## Cs₂Ta₃Ru₂MoTe₆ (Pm)
DFT (r2SCAN) results
a-axis plasma energy ħω_p: 0.42 eV
intraband plasma frequency for b-axis polarisation: 1.49 eV
unscreened plasma frequency along c: 0.28 eV
plasma energy ratio ħω_p(highest)/ħω_p(middle) from the r2SCAN meta-GGA: 3.5

## BiGeO₄ (I4₁/a)
r2SCAN+rVV10 results
a-axis plasma energy ħω_p: 1.78 eV
intraband plasma frequency for b-axis polarisation: 1.78 eV
unscreened plasma frequency along c: 1.92 eV
free-carrier plasma frequency along the direction where it is highest: 1.92 eV

## Bi₂In₂Se₅ (P3̄m1)
r2SCAN+rVV10 results
a-axis plasma energy ħω_p: 1.75 eV
intraband plasma frequency for b-axis polarisation: 1.75 eV
unscreened plasma frequency along c: 1.01 eV
free-carrier plasma frequency along the direction where it is highest: 1.75 eV

## AgBi₃ (Imm2)
r2SCAN+rVV10 results
a-axis plasma energy ħω_p: 7.05 eV
intraband plasma frequency for b-axis polarisation: 4.88 eV
unscreened plasma frequency along c: 5.67 eV
free-carrier plasma frequency along the direction where it is highest: 7.05 eV

## KBaBiCdO₆ (F4̄3m)
r2SCAN+rVV10 results
a-axis plasma energy ħω_p: 2.16 eV
intraband plasma frequency for b-axis polarisation: 2.16 eV
unscreened plasma frequency along c: 2.16 eV
free-carrier plasma frequency along the direction where it is highest: 2.16 eV

## MoO₂F (P3₁21)
r2SCAN+rVV10 results
a-axis plasma energy ħω_p: 4.25 eV
intraband plasma frequency for b-axis polarisation: 4.25 eV
unscreened plasma frequency along c: 3.52 eV
free-carrier plasma frequency along the direction where it is highest: 4.25 eV

## TaS3 (P21/m)
r2SCAN+rVV10 results
a-axis plasma energy ħω_p: 8.16 eV
intraband plasma frequency for b-axis polarisation: 3.36 eV
unscreened plasma frequency along c: 1.71 eV
free-carrier plasma frequency along the direction where it is highest: 8.16 eV

## Sb₂O₃F₃ (R32)
r2SCAN+rVV10 results
a-axis plasma energy ħω_p: 2.24 eV
intraband plasma frequency for b-axis polarisation: 2.24 eV
unscreened plasma frequency along c: 2.51 eV
free-carrier plasma frequency along the direction where it is highest: 2.51 eV

## CsSb₂O₆ (Fd3̄m)
r2SCAN+rVV10 results
a-axis plasma energy ħω_p: 0.71 eV
intraband plasma frequency for b-axis polarisation: 0.71 eV
unscreened plasma frequency along c: 0.71 eV
free-carrier plasma frequency along the direction where it is highest: 0.71 eV

## Ag₄Sn (I4/m)
r2SCAN+rVV10 results
a-axis plasma energy ħω_p: 6.76 eV
intraband plasma frequency for b-axis polarisation: 6.76 eV
unscreened plasma frequency along c: 6.68 eV
free-carrier plasma frequency along the direction where it is highest: 6.76 eV

## YGeTe₄ (P4/nmm)
DFT (r2SCAN) results
a-axis plasma energy ħω_p: 5.84 eV
intraband plasma frequency for b-axis polarisation: 5.84 eV
unscreened plasma frequency along c: 0.38 eV
difference between the maximum and minimum plasma frequencies (r2SCAN): 5.46 eV

## LiNdTe₅Se (P2₁/m)
DFT (r2SCAN) results
a-axis plasma energy ħω_p: 8.82 eV
intraband plasma frequency for b-axis polarisation: 8.58 eV
unscreened plasma frequency along c: 0.85 eV
in-plane ⟨ωp⟩ (r2SCAN): 8.70 eV